DFT results

Crystal & Space group & Case & Theory & Remark & γ_surf [J m-2] \\
\hline
K2ThC6 & C2/c & (11-1) surface & r2SCAN+rVV10 & - & 0.3 \\
CuZnS2 & P-4m2 & (100) surface & r²SCAN & - & 0.6 \\
tetragonal WBe12(1 0 1) surface & I4/mmm, #139 & - & r²SCAN & - & 2.4 \\
CdGeI3 & P-31m & (10-10) surface & r2SCAN+D4 & perhaps lowered by a distortion & 0.1 \\
KCu(OH)2 & P21/c & (102) surface & r2SCAN+rVV10 & perhaps lowered by a distortion & 0.3 \\
tetragonal Pt2Be(1 0 0) surface & I4/mcm, #140 & - & GGA-PBE & - & 1.7 \\
rhombohedral Ba2SrPd2(02-21) surface & R-3, #148 & - & r²SCAN & - & 0.5 \\
orthorhombic La2Sb(1 1 0) surface & Pnnm, #58 & - & GGA-PBE & - & 0.4 \\
RuO2 & P42/mnm & (210) surface & GGA-PBE & - & 1.3 \\
Ca5Au4 & P21/c & (001) surface & GGA-PBE & - & 0.6 \\
monoclinic TaMo7N12(0 0 1) surface & Cm, #8 & - & r²SCAN & - & 2.4 \\
orthorhombic DyMnSi(1 0 1) surface & Pnma, #62 & no spin & r²SCAN & - & 0.9 \\
cubic YScPd2(3 3 1) surface & Fm-3m, #225 & - & GGA-PBE & - & 1.2 \\
tetragonal LaRuGe(0 0 1) surface & P4/nmm, #129 & - & r2SCAN+rVV10 & - & 0.6 \\
hexagonal YH3 (yttrium trihydride) & P63/mmc, #194 & (10-10) facet & r2SCAN+rVV10 & - & 0.9 \\
tetragonal Cs2SnF4(1 1 2) surface & I4mm, #107 & - & r2SCAN+rVV10 & - & 0.2 \\
rhombohedral SrZrN2(10-14) surface & R-3m, #166 & - & r2SCAN+rVV10 & - & 1.0 \\
tetragonal RhIn3(0 0 1) surface & P42/mnm, #136 & - & r²SCAN & - & 0.9 \\
orthorhombic BaPtCd2(0 0 1) surface & Cmcm, #63 & - & GGA-PBE & - & 0.6 \\
tetragonal Ce2Os(1 0 3) surface & I4/mmm, #139 & - & GGA-PBE & - & 0.9 \\
orthorhombic CaThSi2(0 0 1) surface & Pmmn, #59 & - & r2SCAN+rVV10 & - & 0.7 \\
tetragonal BaRe2Si2(0 0 1) surface & I4/mmm, #139 & another cut & r²SCAN & - & 1.1 \\
ReO3-type scandium trifluoride(1 0 0) surface & - & another cut & r2SCAN+rVV10 & may be polar & 2.1 \\
tetragonal Pt2Si (diplatinum silicide) & I4/mmm, #139 & (0 0 1) facet & r2SCAN+rVV10 & - & 1.9 \\
hexagonal BaAgSb(10-12) surface & P63/mmc, #194 & - & r²SCAN & - & 0.6 \\
hexagonal rhodium monoboride(10-12) surface & - & - & GGA-PBE & - & 1.8 \\
hexagonal Ir6Sn5B2(10-10) surface & P-62m, #189 & - & r²SCAN & - & 1.3 \\
tetragonal LaOI (lanthanum oxyiodide) & P4/nmm, #129 & (0 0 1) facet & r2SCAN+rVV10 & - & 0.1 \\
BaZrN2 & P4/nmm & (001) surface & r2SCAN+rVV10 & - & 0.8 \\
cubic YWTc2(1 1 1) surface & Fm-3m, #225 & - & r2SCAN+rVV10 & - & 2.6 \\
ThGa2 & I41/amd & (110) surface & GGA-PBE & - & 1.2 \\
LiBiO2 & Ibam & (100) surface & r2SCAN+D4 & - & 0.2 \\